Simulation summary

We ran DFT (r2SCAN) on Br$_2$GeLaY (R3m, rhombohedral) and found that its formation energy from the elements is -1.71 eV/atom.